First-principles data

copper dialuminide in I4/mcm, free-standing (110) nanofilm (thickness 3.11 nm), 29-layer slab, Al-terminated on both sides, outermost Al–Al interlayer spacing 1.35 Å before relaxation, ordered H adlayer on the top surface at 4.9 atoms/nm², transport along [001] at 300 K, projected onto atomic spheres by DFT-r2SCAN → share of the ballistic conductance (on the adsorbed H) 0.1 %, share of the ballistic conductance (layer 1 from the top, Al) 2.2 %, share of the ballistic conductance (layer 2 from the top, Al) 1.3 %, share of the ballistic conductance (layer 3 from the top, Cu) 6.5 %, share of the ballistic conductance (layer 4 from the top, Al) 1.2 %, share of the ballistic conductance (layer 5 from the top, Al) 2.9 %
zinc-blende ZnSe in F-43m, interstitial Na, in the lowest form on its migration path by DFT-PBEsol (remark: not checked against measurements) → isotropic principal value of the elastic dipole (positive if it expands the crystal) (charge +1, Fermi level at the valence band top) 7.2 eV
surface reaction CH₃C(CH)OH_ads → CH₃C(CH)O_ads + H_ads on CoSi₂(110), Co/Si termination by harmonic transition-state theory on rev-vdW-DF2 (remark: this method missed its lab check on barriers) → log10 of the forward rate constant in s⁻¹ (200 °C) 10.7, log10 of the forward rate constant in s⁻¹ (300 °C) 11.2, log10 of the forward rate constant in s⁻¹ (400 °C) 11.5, log10 of the backward rate constant in s⁻¹ (300 °C, per site at unit coverages) 5.1
the product complex of the gas-phase silylation RhCl3 + SiHCl3 → Rh(SiCl3)Cl2 + HCl, singlet by ωB97X-D3(BJ) → total Hirshfeld charge on the first reactant's atoms -0.12 e
SiO₂/4H-SiC (polar faces, model 2), C atom (bonded to 1 H at 1.09 Å, 1 C at 1.68 Å and 2 Si at 1.86 Å; 0.5 Å from the defect's centre; 0.1 Å into the amorphous SiO2 from the interface at the Si face (0001) of 4H-SiC) at a C dangling bond (backed by three Si, a C adatom over a second-layer C) with added H (charge +2; 0.5 Å into the amorphous SiO2 from the interface at the Si face (0001) of 4H-SiC) in a stack by r²SCAN ΔSCF on HSE06 geometries (remark: atoms' shifts narrowly missed their lab check; one small model of the interface; the defect has rebonded away from its first site) → core-level C 1s binding-energy shift (relative to the same atom without the defect) 2.34 eV
amorphous gallium-zinc oxide (2:1 Ga:Zn), Zn atom (with a share of the trapped electrons; neighbours O at 1.99, 2.03 and 2.10 Å; nearest metal Ga at 2.46 Å; 1.85 Å from the defect) at an O vacancy with one H 2.2 Å away (charge -1; as H on metal; the missing O was bonded to 2 Ga and 1 Zn; the metals nearest to the vacant site are Ga at 1.2 Å, Zn at 1.9 Å, Ga at 2.4 Å, Ga at 2.7 Å and Zn at 3.1 Å) by DFT-r2SCAN (remark: not checked against measurements; a learned potential made the glass; metals trap two of the electrons; without the cell's charged background, about 0.2 eV higher per unit of positive charge; with the core hole its sign may differ) → initial-state Zn 1s binding-energy shift (relative to its element's mean in the defect-free film) 0.46 eV, initial-state Zn 1s binding-energy shift (relative to the same atom without the defect) 0.57 eV
amorphous SiO₂ bearing 4.1 OH groups per square nanometer, C atom (in a molecule with no bond to the surface; bonded to H and 2 C; one of 5 alike) of intact adsorbed aniline, at a coverage of 0.69/nm² by PBEsol ΔSCF on r²SCAN+rVV10 geometries (remark: not checked against measurements; one small patch, and a learned potential made the glass; the surface is metastable, as it has a lower form) → core-level C 1s binding-energy shift (relative to C bonded to H and 2 C in gaseous aniline, a mean over 5 such atoms) 0.00 eV
monoclinic hafnia, Hᵢ–Nb_Hf, spin magnetic moments of 0 and 1 μB in charge states 0 and -1, respectively by DD-r²SCAN (remark: such values missed their lab check) → relaxation energy (charge 0, from the geometry of charge -1) 0.95 eV, Huang Rhys factor (charge 0, from the geometry of charge -1) 18, effective phonon energy (charge 0, along the 0/-1 configuration coordinate) 46 meV, relaxation energy (charge -1, from the geometry of charge 0) 0.95 eV, Huang Rhys factor (charge -1, from the geometry of charge 0) 18, effective phonon energy (charge -1, along the 0/-1 configuration coordinate) 44 meV
a-InGaZnO (In:Ga:Zn = 2:1:3), O atom (bonded to 1 In, 1 Ga and 1 Zn; 2.92 Å from the defect) at an O vacancy holding one H (charge -1; as H on metal; the missing O was bonded to 2 In and 1 Ga; nearest metals Ga at 2.0 Å, In at 2.4 Å, In at 2.4 Å, Zn at 3.1 Å and Ga at 3.1 Å) by HSE06 on r²SCAN geometries (remark: such values missed their lab check; a learned potential made the glass; it may ionize in a larger cell; metals trap two of the electrons, and in HSE06 such forms are almost never as stable as charge +1; includes a lasting rearrangement of the glass) → quadrupole coupling C_Q of ¹⁷O 5.75 MHz
cubic diamond (carbon), O_C–Be_C, global-minimum configuration found for each charge state by DD-r²SCAN → relaxation volume (charge 0) 4.1 Å³, slope of the formation energy with tensile biaxial strain in the (001) plane (charge 0) -213 meV/%, slope of the formation energy with tensile strain under uniaxial stress along [110] (charge 0, minimum over orientations) -128 meV/%, slope of the formation energy with tensile strain under uniaxial stress along [110] (charge 0, maximum over orientations) -83 meV/%
bare Ta(110), ordered monolayer of the sulfonic acid C8H18O3S (R-SO3H → RSO3* + ½ H2, R = octyl), 5.21 molecules per nm², 2 per cell by r²SCAN+rVV10 on rev-vdW-DF2 geometries (remark: not checked against measurements) → reaction energy per molecule (from the uncoated surface and the gas, negative if favourable) -3.23 eV, work function of the uncoated surface 5.00 eV
a-InGaZnO (In:Ga:Zn = 1:4:1), O atom (bonded to 3 Ga; 3.39 Å from the defect) at interstitial H (charge -1; as a hydroxyl; nearest metals Ga at 2.4 Å, Zn at 2.4 Å, Ga at 2.5 Å, Ga at 2.5 Å and In at 2.8 Å) by LAK on r²SCAN geometries (remark: such values missed their lab check; a learned potential made the glass; metals trap two of the electrons, and in HSE06 such forms are almost never as stable as charge +1) → quadrupole coupling C_Q of ¹⁷O 4.71 MHz
the aqueous cleavage of the Si-N bond of Si(OPO(OH)2)(OH)2-NHSiH3 (a cluster model of nitride in phosphoric acid) by H3PO4 with H3O⁺, 3 further explicit waters, etchant at 1 mol/L, its parts already together, associative path by PBE0-D3(BJ)/SMD//B3LYP-D4 (remark: this method missed its lab check) → Gibbs energy of the reactant complex relative to the separated reactants (25 °C) -13.1 kJ/mol, Gibbs energy of the first transition state relative to the separated reactants (Si-O forms and H transfer, 25 °C) 4.2 kJ/mol, Gibbs energy of the intermediate relative to the separated reactants (adduct, 25 °C) -24.1 kJ/mol, Gibbs energy of the second transition state relative to the separated reactants (Si-N breaks, 25 °C) 3.8 kJ/mol, Gibbs energy of the product complex relative to the separated reactants (25 °C) -82.7 kJ/mol
O vacancy with added H and OH near the interface of SiO2 on Si0.5Ge0.5(001) strained to Si, 0.3 angstroms inside the Si₀.₅Ge₀.₅ from interface 1 by DFT-r2SCAN (remark: one site in one model; shallow levels aren't counted; a lower structure may be missing) → stable charge across the gap of Si0.5Ge0.5 0.00 e
the transition state of the gas-phase ligand exchange SiH3N(CH3)2 + SiCl(CH3)3 → SiH2ClN(CH3)2 + SiH(CH3)3, singlet path by ωB97X-D3(BJ) → Si-H distance (breaking bond) 1.58 Å, Si-H Mayer bond order (breaking bond) 0.49, Si-Cl distance (breaking bond) 2.54 Å, Si-Cl Mayer bond order (breaking bond) 0.47, Si-Cl distance (forming bond) 2.58 Å, Si-Cl Mayer bond order (forming bond) 0.42
galena (lead(II) sulfide), point defect Alᵢ by r²SCAN+rVV10 → distance from the Al atom to its nearest neighbour, S (charge +3) 2.26 Å
Ge adatom on free-standing monolayer 2H-MoTe₂ by dielectric-dependent range-separated hybrid r²SCAN (remark: a charge is only barely stable) → most stable charge with Fermi level in mid gap 0.00 e, highest stable charge 2 e, lowest stable charge -1 e
cubic scandia in Ia3̄, point defect Mg_Sc, 6-fold O-coordinated Sc site, mean distance 2.12 Å, total magnetic moment 1 μB for q = 0 and 0 μB for q = -1, metastable configuration for q = 0 by HISS (remark: the same atoms are lower as another defect; from an extrapolated curve; such barriers missed their lab check, and real ones can be far lower) → classical capture barrier from the configuration-coordinate curves (hole capture at charge -1) 0.02 eV, Marcus capture barrier (hole capture at charge -1) 0.03 eV
clean GaAs(111)A-2×2, neutral Cd atom on Ga's site, 1.66 nm² cell by r²SCAN+rVV10 → Bader charge of the Cd atom (in the top atomic layer) 0.48 e, Bader charge of the Cd atom (in the third atomic layer) 0.49 e, Bader charge of the Cd atom (in the fifth atomic layer) 0.52 e
polar orthorhombic (Pca21) ZrO2 with Ga on 6.25% of the cation sites and compensating vacancies on 1.56% of the O sites, (111) film at -1% biaxial strain, one quasi-random Zr30Ga2O63 cell, uniform polarization reversal with oxygen crossing the cation planes, through Pbcm by DFT (LDA) (remark: the same calculation in r2SCAN+rVV10 missed its lab check; the polar phase is strongly distorted; real films switch at far lower fields) → intrinsic coercive field from the path's steepest slope (forward) 14.9 MV/cm, intrinsic coercive field from the path's steepest slope (backward) 13.5 MV/cm
beta-silicon nitride, Hᵢ–Vac_Si, spin magnetic moments of 1 and 0 μB in charge states -2 and -3, respectively by DD-r²SCAN (remark: one charge is never the lowest (negative U); such values missed their lab check) → vertical emission energy if radiative (electron capture at charge -2) 3.05 eV, vertical photoionization energy (electron release from charge -3) 4.86 eV, vertical emission energy if radiative (hole capture at charge -3) 2.09 eV, vertical photoionization energy (hole release from charge -2) 3.91 eV
single Cu adatom on the Al(111) surface alloy with 25 at.% W in the outermost layer by DFT-PBEsol (remark: not checked against measurements; the adatom is metastable, as it's lower once it enters or rearranges the surface; the added element's arrangement is assumed) → hopping diffusion barrier in the easiest direction 0.388 eV
conversion of Rh(acac)(CO)₂* to co-adsorbed Rh(acac)(CO)* and CO* on Rh(111) covered beforehand with 5.1 C₂H₅ per nm², 1.57 nm² cell, acac: acetylacetonate by harmonic transition-state theory on rev-vdW-DF2 (remark: this method missed its lab check on clean surfaces' barriers; may be too fast, as any rise to the separated fragments isn't counted) → log10 of the forward rate constant in s⁻¹ (200 °C) 10.0, log10 of the forward rate constant in s⁻¹ (300 °C) 10.6, log10 of the forward rate constant in s⁻¹ (400 °C) 10.9, log10 of the reaction probability per collision from the gas (300 °C, if the layer doesn't block it) 0.0
Sc- and V-codoped o-HfO₂ (Pca2₁), Sc at 9.38% and V at 9.38% of the cation sublattice, σ = 0, Hf₂₆Sc₃V₃O₆₄ SQS (one configuration), homogeneous P reversal through P4_2/nmc by r²SCAN+rVV10 (remark: this method missed its lab check; the tetragonal structure is distorted; real films switch at far lower fields) → intrinsic coercive field from the path's steepest slope (forward) 38.9 MV/cm, intrinsic coercive field from the path's steepest slope (backward) 34.6 MV/cm